DFT results

| Crystal | System | Functional | Remark | Result |
|---|---|---|---|---|
| O vacancy with added H near the interface of SiO2 on the polar faces of 4H-SiC (model 3) | 0.8 Å into the amorphous SiO2 from interface 1, the Si face (0001) of 4H-SiC against SiO2 | HSE06 | one site in one model; its depth differs with its charge; this method missed its lab check | isotropic Si-29 hyperfine coupling of the atom with the most spin (charge state 0) -548.4 MHz |
| V_O–F complex near the Si(001)/Si4O5N2 interface | depth in Si = 0.6 Å, relative to interface 2 | HSE06 | one site in one model; this method missed its lab check | isotropic Si-29 hyperfine coupling of the atom with the most spin (charge state 0) -206.8 MHz |
| O vacancy near the interface of SiO2 on Si3N4 (model 2) | at a depth of 0.6 Å in amorphous SiO2 from interface 1, 2-fold coordinated by Si | HSE06 | one site in one model; this method missed its lab check | isotropic Si-29 hyperfine coupling of the atom with the most spin (charge state +1) -1155.7 MHz |
| interstitial H near the interface of Al2SiO5 on GaN(0001) | 0.3 Å into the GaN from interface 2, the N face, (000-1), of GaN against Al2SiO5, bonded to 1 N at charge +1, bonded to 1 Si at charge -1 | HSE06 | one site in one model; the H stays a proton, with its electrons on the stack's own atoms; this method missed its lab check | isotropic Si-29 hyperfine coupling of the atom with the most spin (charge state 0) -1051.3 MHz |
| H interstitial near the Al2O3–Si(001) interface | 7.9 Å into the Si from interface 2, lower (001) face of Si against Al2O3, bonded to 2 Si at charge +1 and to 1 Si at charge -1 | HSE06 | one site in one model; this method missed its lab check | isotropic Si-29 hyperfine coupling of the atom with the most spin (charge state 0) -128.3 MHz |
| vacant O site near the interface of the Al2O3/SiO2 stack on the (001) face of Si | d = 2.2 Å into a-SiO2 from the second SiO2–Al2O3 interface (#3), site coordinated by 1 Al and 1 Si | HSE06 | one site in one model; this method missed its lab check | isotropic Si-29 hyperfine coupling of the atom with the most spin (charge state +1) -1053.7 MHz |
| silicon monovacancy near the interface of HfO2 with the (001) face of silicon | 8.5 Å into the Si from interface 2, the lower (001) face of Si against HfO2, at a site bonded to 4 Si | HSE06 | one site in one model; this method missed its lab check | isotropic Si-29 hyperfine coupling of the atom with the most spin (charge state +1) -267.7 MHz |